- amorphous InGaZnO$_{4}$, O atom (bonded to 1 In, 1 Ga and 1 Zn; 2.95 Å from the defect) at an O vacancy (charge +2; the missing O was bonded to 3 In and 1 Zn; nearest metals In at 2.1 Å, Zn at 2.2 Å, In at 2.4 Å, In at 2.9 Å and Ga at 3.0 Å): HSE06 on r2SCAN geometries (remark: such values missed their lab check; a learned potential made the glass) NQCC C_Q for ¹⁷O 4.87 MHz
- a-SiC:H (42 at.% H, Si$_{40}$C$_{44}$H$_{60}$), one CH4 molecule, at the critical doorway of a single cell, a ring made of 10 Si and 10 C, centred 1.29 Å from the nearest atom in the unperturbed glass structure, closest approach (H–H) of 1.69 Å: r2SCAN+rVV10 (remark: the glass is a bond-switching model) diffusion jump length λ 6.3 Å, maximum net displacement of a glass atom in the jump over the barrier 0.4 Å, barrier height of that single hop above the higher of its two minima, at coarser numerical settings 1.96 eV, energy barrier for that single jump from its lower-energy side at coarser settings 2.56 eV
- Si in place of one Ni atom 5.0 Å below the Ni/Si-terminated NiSi(010) surface, axes b < a < c: rev-vdW-DF2 (remark: this method missed its lab check on pure metals) ΔE for host + Si(s) → host with Si replacing one Ni + Ni(s, ferromagnetic) 2.58 eV
- gaseous SeH(OtBu)⁻, doublet, anion of: (tert-butoxo)hydridoselenium: ωB97X-D3(BJ) distance from central Se to ligand H 1.464 Å, internuclear separation R(Se–O) 2.456 Å, ∠H–Se–O 81 degrees